compound; symmetry; theory; reflectance (450 nm) [%]; reflectance (550 nm) [%]; reflectance (633 nm) [%]; reflectance (650 nm) [%]
Zn2Au2Ag3; Immm; r2SCAN; 62; 80; 79; 81
In5Zn2Sr; Immm; r2SCAN; 75; 77; 77; 77